DFT results

Compound & Symmetry & Case & Theory & Remark & Result \\
\hline
MgPbSn4Se6 & P2/m & neutral O interstitial, 24-atom cell, from the pure elements & DFT (r2SCAN) & - & defect formation enthalpy ΔHf -1.0 eV \\
NbWSi3C5 & P3m1 & neutral Si vacancy (site 3 of 3), 40-atom cell & BEEF-vdW & - & D(E) averaged from about 0.4 eV below to about 0.4 eV above EF 0.333 states/eV per atom \\
Sr2ZnPAs & Cmc21 & (100) surface, 8.4 Å film & PET-OMat-S (machine-learned potential) & - & E_surf 0.8 J/m^2 \\
Ga₁₃CN & R3m, No. 160 & - & DFT (PBEsol) & - & E_form 0.1 eV per atom \\
Sc₂C & P-3m1, No. 164 & Ca substitutional on Sc, site fraction 1/18 & DFT (r2SCAN) & - & a-axis length 3.341 Å; lattice parameter c 5.723 Å; average of the 3 shortest interatomic distances from the doping site 2.533 Å; volumetric strain based on volume per atom 2.176 % \\
LiLa₂ReO₆ & P2₁/c, No. 14 & (010)-oriented surface, 5.7 Å thick film & DFT (r2SCAN) & - & E_surf 1.2 J/m^2 \\
In₄GaAs₄N & I4/m, No. 87 & - & DFT-LDA & doubtful: it includes the strain energy of another functional's geometry & mixing energy relative to In₄GaN₅ and In₄GaAs₅ in the I4/m structure 97.44 meV/atom \\
NpNi₂Ge₂ & I4/mmm, No. 139 & (100)-oriented surface, 4.0 Å thick film & DFT (PBEsol) & not the ground state & average nearest-neighbor distance ⟨dNN⟩ 2.385 Å; distance between the top and bottom atomic planes of the slab 2.705 Å; smallest interatomic separation 2.306 Å \\
CaMgSb₂ & - & slab model of the (100) surface, thickness ≈ 9 Å, indexed as {100} in the underlying tetragonal cell, Li substituted for the outermost Mg & HISS & doubtful: this k-mesh is coarse for a metal & workfunction 4.1 eV \\
V₄SiSe₈ & F-43m, No. 216 & (001)-oriented surface, 14.9 Å thick film & DFT (r2SCAN) & doubtful & workfunction 4.8 eV \\
TiAu₃Zn₂ & P4/mmm, No. 123 & Li substitutional on Zn, site fraction 1/8 & PBEsol+DMFT & - & largest local d moment surviving at long times in the paramagnet 0.627 Bohr magnetons; maximum short-time (τ = 0) d-shell moment 1.749 Bohr magnetons \\
La₈IrPt₅ & I-4, No. 82 & Hf substitutional on La (next to 3 Pt), doped with 6.25% hafnium & DFT (PBEsol) & - & D(E) averaged from about 0.4 eV below to about 0.4 eV above EF 0.829 states/eV per atom \\